First-principles data

Task: estimate the r2SCAN+D3(BJ) result for TeS2 in C2, No. 5.
Answer: B0 18 GPa

Q: What does PET-OMat-S (machine-learned potential) give for BaSr2Au6 in P6/mmm, No. 191?
A: The B0 is 46 GPa.

Task: estimate the GGA-PBEsol result for Au6CuAl2 in Fmmm, No. 69.
Answer: B0 157 GPa

Q: What does GGA-PBEsol give for Mg2Cd3STe4 in Cm, No. 8?
A: The B0 is 42 GPa.

Task: estimate the GGA-PBEsol result for Ti5RuFe4 in P4/mmm, No. 123.
Answer: B0 215 GPa

Task: estimate the EAM (force field) result for NiPd3Au3Al in C2/c, No. 15 (remark: doubtful: it relaxed to a cell whose proportions differ from the given one's by over 8%).
Answer: B0 157 GPa

Q: What does r²SCAN give for SrPdIn3Ga in Cm?
A: The B0 is 58 GPa.

Q: What does MACE-MPA-0 (machine-learned potential) give for Mg4Co3IrSn4 in I-42m, No. 121?
A: The B0 is 74 GPa.